Simulation summary

Calculations on the gas-phase dissociation Si(vinyl) → Si + C2H3 with PBE0-D3(BJ)//ωB97X-D3(BJ) (remark: not checked against measurements) yield a D_0 of 3.46 eV.

With optB86b-vdW on r²SCAN geometries, we obtain for Pt(Si) in TaSi2 (tantalum disilicide) (P6_222, No. 180) (remark: not checked against measurements) a heat of solution of platinum (references: bulk Pt and bulk Si) of 0.39 eV.

Calculations on ScCoB4 (Pbam, No. 55) (r2SCAN-optimized geometry with lattice parameters c < a < b) with r²SCAN + Boltzmann transport with a constant mean free path (remark: not checked against measurements) yield a three-axis average of the transverse orbital MR at a field-mean free path product of 100 T nm of 1.3 %, a three-axis average of the transverse orbital MR at a field-mean free path product of 1000 T nm of 42 %, a longitudinal orbital MR (three-axis average, field × mean free path = 100 T nm) of 0.53 % and a longitudinal orbital MR (three-axis average, field × mean free path = 1000 T nm) of 15 %.

Calculations on an O atom (neighbours Zn at 1.89 Å (which has 4 O), In at 2.07 Å (4 O), In at 2.15 Å (6 O); 2.56 Å from the defect) at interstitial H (charge -1; as H on metal; nearest metals In at 1.8 Å, In at 2.0 Å, Ga at 2.8 Å, Zn at 3.3 Å and Zn at 3.4 Å) in amorphous InGaZnO_x (In/Ga/Zn molar ratio 4/2/3) with DFT (r2SCAN) (remark: not checked against measurements; a learned potential made the glass; usually not the lowest form at this charge; includes a lasting rearrangement of the glass; without the cell's charged background, about 0.2 eV higher per unit of positive charge; with the core hole its sign may differ) yield an initial-state chemical shift of the O 1s binding energy from its mean in the defect-free film of -0.26 eV and an initial-state ΔBE(O 1s) vs. the same atom without the defect of -0.59 eV.

With B3LYP-D4/C-PCM with 12 explicit outer waters, we obtain for [Cu(CHO2)(H2O)5]+ in aqueous media (octahedral, doublet, ligand bound by 1 carboxyl O; ligand, in any protonation state: formate) a mean Cu–O_carboxyl distance of 2.008 Å, a mean copper–oxygen distance for inner-sphere water ligands of 2.188 Å, a number of H-bonds donated by the solute to the outer waters of 9 and a no. of H-bonds accepted from outer H₂O of 6.

Calculations on Er(Si) in β-silicon nitride with DD-RSH-CAM (remark: this charge state isn't settled) yield a nearest-neighbour Er–N distance, charge state -1 of 2.10 Å and an off-centre displacement of the Er atom at charge -1 of 0.17 Å.

Calculations on the initial uptake of (2,4-dimethylpentadienyl)(ethylcyclopentadienyl)ruthenium after the inhibitor bis(dimethylamino)dimethylsilane (100 Pa; a layer with a one-molecule gap in each cell wherever it stays, which leaves SiOCH with none) on bare Ru(0001) vs. methylated amorphous SiO2 standing in for SiOCH, σ(Si-CH3) = 2.8 nm⁻², σ(OH) = 1.4 nm⁻² (p_precursor = 10 Pa) with transition-state theory on rev-vdW-DF2//r²SCAN+rVV10 (no better than guessing on published processes) (remark: this method missed its lab check on sticking probabilities; first steps on ideal surfaces, not a film's selectivity; one patch of a glass that a learned potential made; the slab may have a lower form; this approach missed its lab check on selectivity; uptake on Ru(0001) may be too high; uptake on SiOCH may be too low) yield a lg of the substrate-to-substrate uptake rate ratio, Ru(0001) divided by SiOCH, T = 250 °C of 10.9 and a lg of the substrate-to-substrate uptake rate ratio, Ru(0001) divided by SiOCH, T = 350 °C of 9.6.

Calculations on the initially bare (10-10) surface of wurtzite ZnO after O→S exchange of 4.5 per nm² (in-plane supercell area: 1.34 nm2) with r²SCAN+rVV10 (remark: from a provisional projection) yield an average Zn-O back-bond ICOHP before surface modification (bonds that stay intact, surface Zn that receives 1 added S) of -2.08 eV and a bond-averaged ICOHP for intact back bonds from surface Zn with 1 added S to neighboring O, after modification of -2.04 eV.